Simulation summary

When HfPt2Ga (space group P63/mmc) (ε_biax = +0.75% in the (11-20) plane) is calculated with HSE06 hybrid DFT (remark: without LO-TO splitting), the top zone-centre optical mode is 227 cm-1.
We ran GFN1-xTB (tight binding) on open-framework Si (Si24) (space group Cmcm) (+0.8% uniaxial strain along [010]) (remark: without LO-TO splitting) and found that its top zone-centre optical mode is 471 cm-1. When unstrained Si (diamond, Fd-3m) is measured, the highest zone-centre phonon is 519.5 cm⁻¹ (Raman).
We ran r2SCAN meta-GGA on LiTiTe2 (space group P-3m1) (on the lattice of LiScTe2) (remark: without LO-TO splitting) and found that its top zone-centre optical mode is 259 cm-1.
When In6PSb5 (space group C222) is calculated with r2SCAN meta-GGA (remark: without LO-TO splitting), the top zone-centre optical mode is 285 cm-1.
When Sn3Si2C3 (space group Fmm2) is calculated with HSE06 hybrid DFT (remark: without LO-TO splitting), the top zone-centre optical mode is 943 cm-1.
We ran DFT (PBEsol) on La6SbPSe4 (space group C2/m) (constrained to the La6AsPSe4 lattice) (remark: without LO-TO splitting) and found that its top zone-centre optical mode is 251 cm-1.
We ran r²SCAN+rVV10 on SnWS2Te2 (space group P-6m2) (remark: without LO-TO splitting) and found that its top zone-centre optical mode is 359 cm-1.
We ran PBE0 on CsRb2AuF4 (space group Imm2) (remark: without LO-TO splitting) and found that its top zone-centre optical mode is 324 cm-1.